Computed values

According to rev-vdW-DF2, the reaction Al(CH3)(Cp)* → Al(Cp)* + CH3* on Al-terminated γ-TiAl(110) (remark: this method puts whole depositions too far uphill) has a ΔrE for separately adsorbed species of 0.03 eV. According to optB88-vdW//rev-vdW-DF2, the O-transfer step from adsorbed CCO to the Rh(111) surface, CCO* → C2* + O* (remark: not checked against measurements) has a ΔrE for separately adsorbed species of 1.03 eV. At the optB88-vdW//rev-vdW-DF2 level, the reaction Al(acac)(CH3)2* → Al(CH3)2* + acac* on Al/Co-terminated CoAl(110) (acac: acetylacetonate) (remark: this method puts whole depositions too far uphill) shows a ΔrE for separately adsorbed species of 0.70 eV. According to ωB97M-V//r²SCAN+rVV10, the ligand transfer F* + SiHCl(CH3)2 → Cl* + SiHF(CH3)2, which hands Cl to a top Ga atom (originally bonded to 3 F and 2 O) on fluorinated β-Ga2O3(010), with 11.6 F per nm² (1.37 nm² cell) (remark: not checked against measurements; the ligand ends on another atom; the surface is metastable, as it has a lower form) has a reaction energy from the separated reactants to the separated products of -0.75 eV. According to HSE06-D3(BJ)//r²SCAN+rVV10, the reaction O-H* + Ir(acac)3 → O-Ir(acac)2* + Hacac (Ir(acac)3 = tris(acetylacetonato)iridium) at a full inhibitor layer of (dimethylamino)trimethylsilane (bound by SiMe3(NMe2) + H* → SiC3H9* + C2H7N; 2.8 per nm²), less one molecule per cell, on a-SiO2 with an OH site density of 4.1 sites/nm² (1.45 nm² cell) (remark: not checked against measurements; one patch of a glass that a learned potential made; the slab has a lower form) has a ΔEr for forming the adsorbed products from the non-interacting reactants of 0.47 eV and a reaction energy from the separated reactants to the separated products of 1.33 eV. According to r²SCAN+rVV10, the reaction Ta(NtBu)(NMe2)3 → Ta(NMe2)3* + NtBu* (Ta(NtBu)(NMe2)3 = (tert-butylimido)tris(dimethylamido)tantalum) on bare Mo(110) slab (1.12 nm² cell) (remark: not checked against measurements) has a reaction energy before product desorption, relative to the separated reactants, with the surface annealed of -4.83 eV. At the rev-vdW-DF2//r²SCAN+rVV10 level, the reaction HfCp(NMe2)3 → C11H22HfN3* + H* (by C-H scission; HfCp(NMe2)3 = (cyclopentadienyl)tris(dimethylamido)hafnium) at a full inhibitor layer of 2,2,6,6-tetramethyl-3,5-heptanedione (enol) (bound by Hthd → C11H19O2* + ½ H2; 1.9 per nm²) on bare Ru(0001) slab (1.57 nm² cell) (remark: not checked against measurements; a product has no bond to the surface, and might desorb) shows a ΔEr for forming the adsorbed products from the non-interacting reactants of 1.03 eV. At the optB88-vdW//rev-vdW-DF2 level, the O-transfer step from adsorbed CH3C(O)N to the Cu(111) surface, CH3C(O)N* → CH3CN* + O* (remark: not checked against measurements) shows a ΔrE for separately adsorbed species of 0.81 eV. According to r²SCAN on r²SCAN+rVV10 geometries, the reaction Si-CH3 + H2O → Si-OH + CH4 of one molecule with one Si-CH3 bond in Si27C18O45H54 model of porous organosilicate glass (SiCOH) with two methyls for every three silicon atoms (at one 1.84 Å bond picked as typical, with the attacked Si bonded to 3 O and 1 C, and the leaving C to 3 H and 1 Si at angles of 110°, 111° and 111° to the bond) (remark: the same calculation in r2SCAN+rVV10 missed its lab check on reaction energies; the glass is a bond-switching model) has a ΔEr (free gas + empty glass → reacted glass + free gaseous byproduct, < 0 if favorable) of -1.17 eV. At the rev-vdW-DF2 level, loss of the CH3N(CH3)CH2CHN(CH3)CH3 ligand from Co(CH3N(CH3)CH2CHN(CH3)CH3)* to the Co(0001) surface, leaving Co* (remark: this method puts whole depositions too far uphill) shows a ΔrE for separately adsorbed species of 0.16 eV. According to RPBE//rev-vdW-DF2, the reaction Ti(CH3CH(CH3)O)* → Ti* + CH3CH(CH3)O* on Si-terminated C54-TiSi2(111) (remark: this method puts whole depositions too far uphill) has a ΔrE for separately adsorbed species of 1.27 eV. According to optB88-vdW//r²SCAN+rVV10, the reaction [C2H3O2]* + MoO2Br2 → Br* + [C2H3O2]MoO2Br at a full inhibitor layer of acetic acid (bound by AcOH + NH2* → C2H3O2* + NH3; 4.3 per nm²), less one molecule per cell, on a-Si3N4 with 4.3 NH2/nm² and 4.3 NH/nm² (1.16 nm² cell) (remark: not checked against measurements; its edge-sharing tetrahedra may be unusually reactive; one patch of a glass that a learned potential made; the slab has a lower form) has a reaction energy from the separated reactants to the separated products of 0.46 eV. At the RPBE//r²SCAN+rVV10 level, the etch step (*Ge)3GeCl + NH3(g) → (*Ge)3Ge(NH2) + HCl(g) (NH3 replacing Cl) on chlorine-terminated germanium (111) with one Ge-Cl bond per top-layer atom (1.25 nm² cell) (remark: not checked against measurements; other bonds change too) shows a reaction energy from separated reactants to separated products of 0.58 eV, a relative energy of the adsorbed product state (separated reactants = 0) of 0.56 eV and a desorption energy of the gas-phase product of 0.02 eV. According to HSE06-D3(BJ)//r²SCAN+rVV10, the reaction Ru(cymene)(chd) → Ru(cymene)* + chd (with one of the surface's OH pulled off it and onto the Ru in the product's settled form; Ru(cymene)(chd) = (1,3-cyclohexadiene)(p-cymene)ruthenium) on Cu2O(100) surface bearing 5.6 bridging OH groups per nm², representing the native oxide of copper (1.43 nm² cell) (remark: not checked against measurements; its electronic state is in doubt) has a reaction energy from the separated reactants to the separated products of 1.16 eV and a desorption energy of the gaseous by-product of 0.88 eV. According to r²SCAN on r²SCAN+rVV10 geometries, the reaction Al-O + HF → Al-F + H-O of one molecule with one Al-O bond in amorphous HfAl2O5 (at one 1.82 Å bond picked as typical, with the attacked Al bonded to 5 O, and the leaving O to 3 Al at angles of 98° and 132° to the bond) (remark: the same calculation in r2SCAN+rVV10 missed its lab check on reaction energies; a learned potential made the glass; other bonds change too; the search is unsure in glasses with a metal; the molecule splits at another bond first; the attacked bond doesn't fully break) has an E(product) − E(empty glass) − E(free molecule) of -0.17 eV. At the optB88-vdW//r²SCAN+rVV10 level, the reaction O-H* + HfCl4 → O-HfCl3* + HCl at a full inhibitor layer of butylamine (bound by BuNH2 + OH* → C4H10N* + H2O; 4.2 per nm²), less one molecule per cell, on a-HfO2 with an OH site density of 6.7 sites/nm² (1.19 nm² cell) (remark: not checked against measurements; one patch of a glass that a learned potential made; the separated products may be too high) shows a reaction energy from the separated reactants to the separated products of -0.99 eV. At the optB88-vdW//rev-vdW-DF2 level, the reaction ScCpCl* → ScCl* + (Cp)* on Sc/Si-terminated ScSi(010) (axes c < a < b) (remark: this method puts whole depositions too far uphill; the program warned about an electronic state) shows a ΔrE for separately adsorbed species of 0.98 eV. At the RPBE//rev-vdW-DF2 level, *C2H5 → *CH3CH + *H on the Al/Ni-terminated NiAl(110) facet (remark: not checked against measurements) shows a ΔrE for separately adsorbed species of 0.62 eV. At the rev-vdW-DF2 level, the reaction Ir(C2H5)Cl2* → Ir(C2H4)Cl2* + H* on Ir(111) (remark: this method puts whole depositions too far uphill) shows a ΔrE for separately adsorbed species of -0.30 eV. At the rev-vdW-DF2 level, the dissociation step *Al(C2H5)I → *AlI + *C2H5 on the (111) facet of Al3Sc terminated by both Al and Sc (remark: this method puts whole depositions too far uphill) shows a ΔrE for separately adsorbed species of 0.34 eV. At the optB88-vdW//r²SCAN+rVV10 level, the reaction MoO2Cl2 → MoO2Cl2* (between the inhibitors) at a full inhibitor layer of acetylacetone (enol) (bound by Hacac → C5H7O2* + ½ H2; 3.4 per nm²), less one molecule per cell, on TiN (100), bare (1.78 nm² cell) (remark: not checked against measurements) shows a ΔEr for forming the adsorbed products from the non-interacting reactants of -3.86 eV. At the optB88-vdW//rev-vdW-DF2 level, the surface reaction CH3CHCH2* → CH2CHCH2* + H* on the Si-terminated MnP-type RhSi(011) surface (axes b < a < c) (remark: not checked against measurements) shows a ΔrE for separately adsorbed species of 0.02 eV. According to optB88-vdW//rev-vdW-DF2, O–Si bond cleavage in adsorbed SiO, leaving O* and Si*, on tetragonal MoSi2(112) with Si termination (remark: not checked against measurements; the surface itself rearranges) has a ΔrE for separately adsorbed species of 0.05 eV. At the rev-vdW-DF2//r²SCAN+rVV10 level, the reaction OH* → O* + H* (decomposition of an adsorbed fragment; the group's H moves to a surface Si atom that is two bonds from its site, and its O atom bonds to a surface Si atom that is bonded to its site) at the two atoms of one dimer (Si-OH and Si-H) on otherwise clean Si(001)-2×1 (2.36 nm² cell) (remark: not checked against measurements) shows a reaction energy ΔE of 0.13 eV and a reaction energy for forming the product at the most favourable site found of -0.65 eV.